formula  system  method  remark  C11 [GPa]  C12 [GPa]  C13 [GPa]  C33 [GPa]  C44 [GPa]
w-AlN:Dy with Dy at 16.7% of cation sites  stress-free, one quasi-random Al40Dy8N48 cell, single domain  DFT (r2SCAN)  not checked against measurements  317  135  116  296  96